1. β-Si3N4 [P63/m], Pb on Si's site, net spin 0 μB at charge 0 and 1 μB at charge -1: HISS + one-dimensional multiphonon theory with HSE06 coupling (remark: one charge is never the lowest (negative U); such values missed their lab check badly, and real capture can be far faster) electron capture cross section by direct multiphonon emission at 300 K for the defect in charge state 0 2.8e-18 cm²
2. β-Ga₂O₃ [C2/m, #12], N_O, on the O site with 3 Ga neighbours at a mean 1.91 Å, net spin 1 μB at charge +2 and 0 μB at charge +1, in a metastable form at charge +1: r2SCAN + one-dimensional multiphonon theory with HSE06 coupling (remark: the host also self-traps holes; from an extrapolated curve; the repulsion is overstated; such values missed their lab check badly, and real capture can be far faster) direct multiphonon hole capture cross-section at 300 K, charge state +1 1.3e-20 cm²
3. hexagonal GaN, Si_Ga–V_N, net spin 1 μB at charge +3 and 0 μB at charge +2, in a metastable form at charge +3: r2SCAN + one-dimensional multiphonon theory with HSE06 coupling (remark: one charge is never the lowest (negative U); the pair isn't bound at some charges; one charge would lose its carrier to a band; from an extrapolated curve; other routes probably dominate; such values missed their lab check badly, and real capture can be far faster) electron capture cross section by direct multiphonon emission at 300 K for the defect in charge state +3 4e-23 cm²
4. c-Si, As_Si–Cᵢ, net spin 1 μB at charge 0 and 0 μB at charge -1: r2SCAN + one-dimensional multiphonon theory with HSE06 coupling (remark: it has rearranged away from the named sites; other routes probably dominate; such values missed their lab check badly, and real capture can be far faster) electron capture cross section by direct multiphonon emission at 300 K for the defect in charge state 0 2.3e-15 cm²
5. monoclinic HfO₂, V_Hf, net spin 1 μB at charge +1 and 0 μB at charge 0: r2SCAN + one-dimensional multiphonon theory with HSE06 coupling (remark: the same atoms are lower as another defect; the host also self-traps holes; from an extrapolated curve; such values missed their lab check badly, and real capture can be far faster) direct multiphonon hole capture cross-section at 300 K, charge state 0 2.8e-17 cm²
6. 4H-SiC [P63mc], interstitial B, net spin 1 μB at charge +2 and 0 μB at charge +1: HSE06 + one-dimensional multiphonon theory (remark: other routes probably dominate; such values missed their lab check badly, and real capture can be far faster) direct multiphonon hole capture cross-section at 300 K, charge state +1 1.5e-22 cm², direct multiphonon hole capture cross-section at 150 K, charge state +1 1.8e-23 cm², direct multiphonon hole capture cross-section at 450 K, charge state +1 5.7e-22 cm², hole trapping coefficient at 300 K via direct multiphonon emission, trap charge state +1 prior to capture 1.4e-15 cm³/s, activation energy of the hole capture cross section near 300 K for charge state +1 0.08 eV
7. monoclinic InGaZnO₄ [P2/m, #10], Oᵢ, with its cations ordered, net spin 1 μB at charge -1 and 0 μB at charge -2: DD-r2SCAN + one-dimensional multiphonon theory with HSE06 coupling (remark: one charge is never the lowest (negative U); such values missed their lab check badly, and real capture can be far faster) electron capture cross section by direct multiphonon emission at 300 K for the defect in charge state -1 2.5e-17 cm²
8. α-quartz SiO₂ [P3₂21, #154], Al_Si, net spin 2 μB at charge +1 and 1 μB at charge 0: HISS + one-dimensional multiphonon theory with HSE06 coupling (remark: from an extrapolated curve; such values missed their lab check badly, and real capture can be far faster) direct multiphonon hole capture cross-section at 300 K, charge state 0 1.3e-15 cm²